Computed values

formula	symmetry	functional	result
Ba3CeCr2O9	C2	r²SCAN+U	mean atomic volume 13.7 A^3/atom
NaAgSnCl4	Imma	r²SCAN+rVV10	avg. Bader charge (Na) 0.88 e; avg. Bader charge (Ag) 0.61 e; avg. Bader charge (Sn) 1.33 e; avg. Bader charge (Cl) -0.70 e
C8H5NO4	Pna21	r²SCAN+rVV10	avg. Bader charge (C) 0.30 e; avg. Bader charge (H) 0.13 e; avg. Bader charge (O) -0.84 e; avg. Bader charge (N) 0.36 e
LiHoSn	P63mc	DFT-r2SCAN	real part of the dielectric constant at a wavelength of 633 nm 2.2; imaginary part of the relative permittivity at 633 nm 24